Computed values

exchange reaction MoOCl4(g) + SiH(CH3)3(g) → MoH(O)Cl3(g) + SiCl(CH3)3(g) / PBE0-D3(BJ)//ωB97X-D3(BJ) (remark: not checked against measurements) / activation enthalpy at 298 K relative to the separated reactants on the singlet surface 40.4 kJ mol⁻¹
gas-phase reaction SiCl(CH3)3 + Si(NH2)3 → Si(CH3)3 + SiCl(NH2)3, second reactant: a molecular model of a K centre, which is a threefold Si with an unpaired electron; surface modeled: silicon nitride / ωB97M-V//ωB97X-D3(BJ) (remark: not checked against measurements) / enthalpic barrier at 298 K from infinitely separated reactants along the doublet reaction path 53.8 kJ mol⁻¹
gas-phase reaction AlCpI2 → AlCp + I2 / ωB97M-V//PBE0-D3(BJ) (remark: this method missed its lab check on main-group barriers; the saddle lies below the separated products; the program warned about an electronic state; a bond opens before this saddle, over an unknown barrier) / activation enthalpy of an individual reaction step at 298 K 286.8 kJ mol⁻¹
gas-phase reaction SeH(iPr) → SeH2 + propene / PBE0-D3(BJ) (remark: not checked against measurements) / single-step barrier height in enthalpy at 298 K 228.3 kJ mol⁻¹ / activation entropy ΔS‡ at T = 298 K and p = 1 bar for a single step 8 J/(mol K)
gas-phase reaction Al(N(CH3)2)2(MeCp) → AlH(N(CH3)2)2 + cyclo[C(CH2)CHCHCHCH] / ωB97M-V//PBE0-D3(BJ) (remark: this method missed its lab check on main-group barriers; a bond opens before this saddle, over an unknown barrier) / activation enthalpy of an individual reaction step at 298 K 213.7 kJ mol⁻¹
gas-phase reaction Rh(MeCp)(CO)2 + NH3 → Rh(NH2)(CO)2 + MeCpH / CCSD(T)//PBE0-D3(BJ) (remark: not checked against measurements; the saddle lies below the separated products; the barrier from the reactants' complex may be much higher) / enthalpy of activation at 298 K (one step, relative to separated reactants) 130.8 kJ mol⁻¹
AlH(CH3)2 + CH3OH → AlH(CH3O)(CH3) + CH4 (gas-phase protonolysis) / r2SCAN-D4//ωB97X-D3(BJ) (remark: the same calculation in ωB97M-V missed its lab check on activation energies) / activation enthalpy at 298 K relative to the separated reactants on the singlet surface -40.7 kJ mol⁻¹
gas-phase reaction SiCl(CH3)3 + Si(OOH)(OSiH3)3 → Si(CH3)3(OOSi(OSiH3)3) + HCl, second reactant: a molecular model of a hydroperoxide; surface modeled: silica / PW6B95-D3(BJ)//ωB97X-D3(BJ) (remark: not checked against measurements) / activation enthalpy at 298 K relative to the separated reactants on the singlet surface 98.0 kJ mol⁻¹
gas-phase oxidative addition Rh(acac)(cod) + HI → RhH(acac)(cod)I, acac: acetylacetonate, cod: 1,5-cyclooctadiene / PW6B95-D3(BJ)//ωB97X-D3(BJ) (remark: the same calculation in ωB97M-V missed its lab check on activation energies) / activation enthalpy at 298 K relative to the separated reactants on the singlet surface 7.2 kJ mol⁻¹
gas-phase reaction SnEt4 + H2S → SnEt3(SH) + C2H6 / PBE0-D3(BJ) (remark: not checked against measurements; the barrier from the reactants' complex may be much higher) / enthalpy of activation at 298 K (one step, relative to separated reactants) 117.7 kJ mol⁻¹ / activation entropy at 298 K and 1 bar for a single step, relative to separated reactants -153 J/(mol K)
gas-phase reaction Al(NMe2)3 + H2S → Al(NMe2)2(SH) + HNMe2 / CCSD(T)//PBE0-D3(BJ) (remark: not checked against measurements; the reactants first form a complex; the barrier from the reactants' complex may be much higher) / enthalpy of activation at 298 K (one step, relative to separated reactants) -6.1 kJ mol⁻¹
gas-phase reaction SiMe4 + HF → SiMe3F + CH4 / CCSD(T)//PBE0-D3(BJ) (remark: not checked against measurements; the barrier from the reactants' complex may be much higher) / enthalpy of activation at 298 K (one step, relative to separated reactants) 155.3 kJ mol⁻¹